{"formula": "Cd6RhO8", "sg": "Fm-3m", "xc": "r2SCAN", "magnetic moment [μB/atom]": 0.07}
{"formula": "Cu3SbSe4", "sg": "I-42m", "xc": "r2SCAN+rVV10", "magnetic moment [μB/atom]": 0.00}